ClF3 adsorbed on α-cristobalite SiO2(101) with 2.4 OSiMe3 and 2.4 OH per nm², coverage 0.61 per nm², reacted: split into CH3Cl (with CH3 from the surface, unbound), CH3F (with CH3 from the surface, unbound) and 2 × F (on Si), 3 Cl-F bonds opened
functional: RPBE-D3//r2SCAN+rVV10
remark: not checked against measurements; one of several forms of this termination; other products may be lower
reactive adsorption energy from the gas (negative if exothermic): -8.69 eV

clean (001) face of TiSi2 in the C54 structure, surface Ti atom (bonded to H and 8 Si, and to C and Al of the adsorbate; 0.1 Å above the adsorbate-free surface's top heavy atom) beside intact adsorbed AlEt3, at a coverage of 0.64/nm²
functional: PBEsol ΔSCF on r2SCAN+rVV10 geometries
remark: its lab check passed, but had no case like this; the thin slab distorts; the surface is metastable, as it has a lower form; its calibration, in a metal, may not carry over
Ti 2p3/2 core-electron binding energy (CEBE) from EF on a scale anchored to one measured line: 454.02 eV

Hg2Cd (I4/mmm), geometry optimized at the r²SCAN level
functional: PBEsol
remark: the lattice has imaginary phonons at 295 K in one or more functionals
areal ballistic conductance for transport normal to the (001) plane: 0.739 ×10¹⁵ S/m²
areal ballistic conductance for transport normal to the (100) plane: 0.609 ×10¹⁵ S/m²
areal ballistic conductance for transport normal to the (110) plane: 0.611 ×10¹⁵ S/m²
areal ballistic conductance for transport normal to the (101) plane: 0.660 ×10¹⁵ S/m²
areal ballistic conductance for transport normal to the (111) plane: 0.641 ×10¹⁵ S/m²

WAl5 (P6322)
functional: rev-vdW-DF2
harmonic formation enthalpy at 298 K: -0.149 eV per atom

interstitial oxygen near the interface between amorphous Al2O3 and the underlying amorphous InGaZnO4, 2.3 Å into the amorphous Al2O3 from interface 1, bonded to 1 Al + 1 In + 1 O at charge +1, bonded to 2 Al + 1 In at charge -2
functional: HSE06
remark: one site in one model; includes a wider rearrangement of the stack; not converged with the cell's size; this method missed its lab check; includes rebonding
mass-weighted displacement ΔQ between charge states 0 and -2: 12.1 amu^½ Å

gas-phase reaction V(SiMe3)4 → V(SiMe3)3 + SiMe3
functional: PBE0-D3(BJ)
reactant V-Si distance to the leaving group: 2.546 Å
Wiberg-Mayer bond order to the leaving group (total): 0.81
relaxed stretching force constant of the bond being broken: 105 N/m
Bader charge of the leaving ligand in the reactant: -0.34 e
unrelaxed electronic dissociation energy: 183 kJ mol⁻¹

GaN, (Fe_Ga–V_N) defect complex, charge +2, spin 2, about Cs symmetry, nucleus: Ga with 4 N at 1.93 to 1.96 Å, 3.21 Å from the atom with the most spin, mean of 2 alike
functional: HSE06
remark: the isotropic part lacks core polarization
Fermi contact term for ⁶⁹Ga: 14.1 MHz
b(⁶⁹Ga) (axial hf term, A∥ = a + 2b): 1.29 MHz

Sb replacing Si at the (110) twin boundary in NiSi with the MnP structure, area per solute atom of 0.68 nm²
functional: PBEsol
remark: not checked against measurements
E_seg at the most stable segregation site, relative to a substitutional site in bulk NiSi (negative if bound): -0.19 eV

NiAl(110) with 1.1 Cl per nm² on its terrace, etch step *AlCl + *Cl → AlCl2(g) (the Al is an adatom, and takes Cl from the terrace), 0.92 nm² cell
functional: RPBE//r2SCAN+rVV10
remark: not checked against measurements; a higher saddle may lie on the way
E_act: 0.02 eV
reverse barrier from the adsorbed products: 0.57 eV

free-standing (100) slab of antipolar orthorhombic (Pbca) HfO2 with 6 cation layers, indexing cell 10.0 Å × 5.2 Å × 5.0 Å, H2O uptake of 4 per 26 Å² per side
functional: HSE06 on r2SCAN+rVV10 geometries
remark: not checked against measurements; some molecules are loosely bound and turn easily; sensitive to the arrangement of H; the k-mesh can miss a band edge
EA (bulk band edge, mean of both faces): 2.70 eV

alpha-Al2O3, Y_Al, charge 0, atom: O with 3 Al at 1.81 to 1.95 Å and 1 Y at 2.06 Å, 2.1 Å from the defect
functional: HSE06 ΔSCF on r2SCAN geometries
remark: such values missed their lab check
O 1s core-level shift relative to the perfect crystal: -0.28 eV

low-density amorphous structure of InGaZnO4 at 5.24 grams per cubic centimetre, In atom (bonded to 6 O at 2.05 to 2.50 Å), defect-free, melt-quenched sample 8
functional: HSE06 on r2SCAN geometries
remark: such values missed their lab check, which had only other elements; a learned potential made the glass
¹¹⁵In nuclear quadrupole coupling constant (C_Q): 335 MHz

Al-doped rutile TiO2 with 2 Al replacing Ti and 1 O vacancy per 8 formula units, lowest-energy config. found, (110) film strained to match IrO2, s.g. Cm, ideal rutile axes a ≤ b
functional: PBEsol on r2SCAN+rVV10 geometries
remark: this method missed its lab check
ion-clamped dielectric constant in the a direction: 5.71
ε^∞_bb: 5.71
c-axis electronic dielectric constant: 6.10

amorphous Ta2O5 with 4.7 OH/nm², reaction O-[C4H12NSi]* + Hf(NMe2)4 → O-Hf(NMe2)3* + [C4H12NSi]NMe2 (Hf(NMe2)4 = tetrakis(dimethylamido)hafnium) at a full inhibitor layer of bis(dimethylamino)dimethylsilane (bound by SiMe2(NMe2)2 + H* → SiC4H12N* + C2H7N; 3.1 per nm²), less one molecule per cell,, in-plane cell area 1.27 nm²
functional: optB88-vdW//r2SCAN+rVV10
remark: not checked against measurements; one patch of a glass that a learned potential made; other bonds change too; the slab has a lower form
adsorbed-product state energy with respect to the isolated reactants: -0.06 eV
reaction energy from the separated reactants to the separated products: -0.47 eV

SiO2 on the polar faces of 4H-SiC (model 4), O atom (bonded to 2 Si at 1.61 Å with an angle of 148°; 4.0 Å into the amorphous SiO2 from the interface at the C face (000-1) of 4H-SiC) in a stack
functional: PBEsol ΔSCF on HSE06 geometries
remark: atoms' shifts narrowly missed their lab check; one small model of the interface
O 1s core-level shift with respect to the mean binding energy in the a-SiO2 interior: 0.17 eV
ΔEB(O 1s, initial state) relative to the amorphous SiO2 interior mean: 0.14 eV
O 1s final-state shift vs. the mean BE inside the a-SiO2 layer: 0.03 eV

In2O3 in the amorphous state, In atom (bonded to 6 O; 3.39 Å from the defect) at interstitial H (charge -1; as H on metal; nearest metals In at 1.8 Å, In at 2.3 Å, In at 2.5 Å, In at 2.5 Å and In at 3.2 Å)
functional: r2SCAN
remark: not checked against measurements; a learned potential made the glass; usually not the lowest form at this charge; without the cell's charged background, about 0.2 eV higher per unit of positive charge; with the core hole its sign may differ
initial-state contribution to the In 1s binding energy shift from the average over In atoms in the defect-free film: 0.41 eV
initial-state In 1s core-level binding energy shift relative to the same atom in the defect-free structure: 0.09 eV

Zn in place of one Ir atom 4.4 Å below the Ir(111) surface
functional: rev-vdW-DF2
remark: this method missed its lab check on pure metals
formation energy of substitutional Zn on the Ir site (referenced to the elemental solids): 0.19 eV

Si3Ge in the P-4m2 structure with 4.17% Ga occupancy of the Si sublattice (1.5×10²¹ cm⁻³), ordered alloy, periodic array of neutral dopants, site beside 2 Si and 2 Ge, at the undoped r2SCAN lattice, site symmetry mm2, no spin-orbit coupling
functional: HSE06 on r2SCAN geometries
remark: not checked against measurements; another form is close in energy, and other methods may prefer it
energy of the conduction valley at 0.33 of the way from Γ to Z relative to the band edge (undoped host): 0.180 eV
change on doping in the energy of the conduction valley at 0.33 of the way from Γ to Z relative to the band edge: 0.001 eV

4H hexagonal SrZrO3, stress-free
functional: HSE06 on r2SCAN+rVV10 geometries
remark: not checked against measurements; the 4H hexagonal cell's phonons weren't tested
energy relative to perovskite: 573.5 meV per formula unit

4H-SiC, (B_Si–H_i) defect complex, 4H structure, net charge 0, C3v-symmetric geometry
functional: HSE06 at r2SCAN's lattice
bond length r(H–C) at the defect centre (96-site cell, one-point Brillouin-zone sampling): 1.087 Å
bond length r(B–H) at the defect centre (96-site cell, one-point Brillouin-zone sampling): 1.566 Å

amorphous SiO_x (x = 1.75) in a supercell of composition Si40O70, reaction Si-O + H2O → Si-OH + H-O of one molecule with one Si-O bond, at the TS for cleavage of one typical Si–O bond (length 1.62 Å, Si–O–Si angle 127°, Si center bound to 4 O, departing O to 2 Si)
functional: r2SCAN+rVV10
remark: the glass is a bond-switching model
imaginary frequency ωi of the unstable mode in an otherwise rigid glass: 742 cm-1
Si–O distance for the scissile bond (attacked to departing atom): 1.97 Å
distance of the molecule's oxygen atom from the attacked silicon atom: 1.77 Å
O(molecule)–H(transferred) distance: 1.20 Å
internuclear distance r from the migrating H to the leaving-group O: 1.20 Å

gas-phase ligand exchange MoH2Cp2 + Al(CH3)2Cl → MoHCp2Cl + AlH(CH3)2
functional: r2SCAN-D4//ωB97X-D3(BJ)
remark: not checked against measurements
ΔH_rxn at 298 K: 113.0 kJ mol⁻¹

CH3C(CH)OH(ads) → CH2C(CH)OH(ads) + H(ads) on the Cu(111) surface
functional: optB88-vdW//rev-vdW-DF2
remark: the same calculation in rev-vdW-DF2 missed its lab check
intrinsic activation energy of the surface step, from the adsorbed reactant: 1.42 eV

encounter complex in the gas-phase protolytic reaction of NbCl5 with N2H4 yielding Nb(NH2NH)Cl4 and HCl, multiplicity: singlet
functional: ωB97M-V//ωB97X-D3(BJ)
remark: not checked against measurements
H(298 K) − ΣH(free reactants, 298 K): -118.2 kJ mol⁻¹

SiH3 adsorbed on the CH2CHCH2-precovered Si-terminated CoSi2(111) surface (6.3 CH2CHCH2/nm²), slab cell with a surface area of 1.12 nm²
functional: rev-vdW-DF2
remark: the surface itself rearranges; the layer rearranges into a higher form than its reference, and a lower one may exist; the search may have missed a lower arrangement of the layer
sum of net atomic Bader charges over the adsorbate: -0.02 e
Δφ on adsorption: 0.17 eV
highest harmonic vibrational frequency of the adsorbate: 2244 cm-1

clean (0001) facet of Ru, reaction RuO4 → RuO3* + O* at a full inhibitor layer of 3-hexyne (bound by hexyne → C6H9* + ½ H2; 3.2 per nm²), less one molecule per cell,, surface cell area 1.57 nm², p = 10 Pa
functional: transition-state theory on rev-vdW-DF2//r2SCAN+rVV10
remark: not checked against measurements; from a constrained structure, not a true saddle; with estimated vibrations
kB T² d ln k/dT for the reaction from the adsorbed state at 250 °C: 0.38 eV
log10 of the first-order rate constant for reaction of the adsorbed species, in s⁻¹, at 250 °C: 9.6
log10 of the reactive sticking probability at 250 °C: 0.0

hcp Re(0001)–bcc Mo(110) contact, stack order bottom → top, 15:14 coincidence-lattice match, strained by at most 0.7%, twist angle 11° between consecutive crystals' close-packed rows
functional: PBEsol + Landauer transport
remark: the same calculation in r2SCAN missed its lab check; an idealized interface
specific resistance: 0.768 fΩ m²
mean electron reflection probability for incidence from the lower Re: 57.2 %
mean electron reflectivity seen from the upper Mo: 44.6 %
Landauer–Büttiker conductance per unit area: 0.6628 ×10¹⁵ S/m²

gas-phase reaction BH3 + HF → BH2F + H2
functional: PBE0-D3(BJ)
transition-state imaginary wavenumber (magnitude): 1123 cm-1
TS F-H bond distance (cleaving bond): 1.132 Å
TS B-H bond distance (cleaving bond): 1.300 Å
forming H-H bond length in the transition state: 1.080 Å
interatomic distance between boron and fluorine in the transition state, for the bond that forms: 1.632 Å

amorphous In-Ga-Zn-O (In:Ga:Zn = 3:1:1), O atom (of a hydroxyl; neighbours In at 2.18 Å (which has 6 O), In at 2.30 Å (6 O), In at 2.42 Å (5 O); H at 0.972 Å; 0.97 Å from the defect) at interstitial H (charge -1; as a hydroxyl; nearest metals In at 2.7 Å, In at 2.8 Å, In at 2.9 Å, In at 3.0 Å and Zn at 3.1 Å)
functional: r2SCAN
remark: such values missed their lab check; a learned potential made the glass; metals trap two of the electrons, and in HSE06 such forms are almost never as stable as charge +1; includes a lasting rearrangement of the glass
¹⁷O quadrupolar coupling constant C_Q: -6.77 MHz
asymmetry ηQ of the quadrupole coupling tensor: 0.28

interstitial H near the interface of amorphous Al2O3 on β-Ga2O3(-201), 4.0 Å into the β-Ga2O3 from interface 2, bonded to 1 O at charge +1, bonded to 2 Ga at charge -1
functional: r2SCAN
remark: one site in one model; one charge is only metastable; the same calculation in HSE06 missed its lab check
(+1/-1) charge transition level above the VBM of β-Ga2O3: 3.44 eV

Rh (fcc) sigma-3 (112)[1-10] symmetric tilt grain boundary containing Cu, area per solute atom of 0.71 nm²
functional: r2SCAN
remark: not checked against measurements
free-surface segregation energy, ΔE_seg^FS, relative to substitutional solute in bulk Rh, with the solute where cleavage leaves it (negative = segregation favored): -0.36 eV

the gas-phase reaction GeCl3(OiPr) → GeCl3 + OiPr
functional: a collision-limit estimate on r2SCAN-D4//PBE0-D3(BJ)
remark: not checked against measurements
log10 of an upper bound on the high-pressure rate constant in s⁻¹ at 200 °C: -17.3
log10 of an upper bound on the high-pressure rate constant in s⁻¹ at 300 °C: -10.8
log10 of an upper bound on the high-pressure rate constant in s⁻¹ at 400 °C: -6.3